Computed values

Calculations on Al1 Fe1 Mn1 (110) (space group P4/nmm) with DFT-r2SCAN yield a surface energy σ of 1.71 J/m^2.
With RPBE, we obtain for Co1 Fe3 (100) (space group P4/mmm) a surface energy σ of 2.17 J/m^2.
Calculations on Ga1 Hf1 Pd1 (30$\bar{3}$2) (space group P$\bar{6}$2m) with DFT-r2SCAN yield a surface energy σ of 1.77 J/m^2.
With DFT-r2SCAN, we obtain for the (111) surface of Zr2CoCuSn2 (space group I-42d) (no spin) (remark: may be polar) a surface energy σ of 1.94 J/m^2.
Calculations on As4 Ba3 In2 O16 (111) (space group P2$_{1}$/c) with DFT-r2SCAN yield a surface energy σ of 0.77 J/m^2.
Calculations on Ce1 N2 Th1 (10$\bar{1}$7) (space group R$\bar{3}$m) with r2SCAN+rVV10 yield a surface energy σ of 1.50 J/m^2.
Calculations on Ge2 Sc5 Te2 (100) (space group Cmce) with r2SCAN+rVV10 yield a surface energy σ of 0.61 J/m^2.
With DFT-r2SCAN, we obtain for the (111) surface of Ca5Al6O14 (space group Cmc21) a surface energy σ of 1.28 J/m^2.
Calculations on N2 Nb1 Zr1 (110) (space group P4/mmm) with DFT-r2SCAN yield a surface energy σ of 1.38 J/m^2.
With DFT-r2SCAN, we obtain for La1 O3 Sc1 (11$\bar{2}$0) (space group R$\bar{3}$c) a surface energy σ of 1.23 J/m^2.
With DFT-r2SCAN, we obtain for Ga24 Nb7 Rh1 (001) (space group P4/mmm) a surface energy σ of 1.26 J/m^2.
With DFT-r2SCAN, we obtain for As2 Ca1 Cu1 Y1 (10$\bar{1}$4) (space group P6$_{3}$mc) a surface energy σ of 1.07 J/m^2.